Simulation summary

crystal	system	functional	remark	quadrupole coupling C_Q of ¹⁷O [MHz]	field-gradient asymmetry η
amorphous InGaZnO4	O atom (bonded to 3 In and 1 Zn; 2.82 Å from the defect) at an O vacancy (charge 0; the missing O was bonded to 3 In and 1 Ga; nearest metals Ga at 1.4 Å, In at 1.9 Å, In at 2.2 Å, In at 2.6 Å and Ga at 3.4 Å)	r2SCAN	such values missed their lab check; a learned potential made the glass	3.57	0.23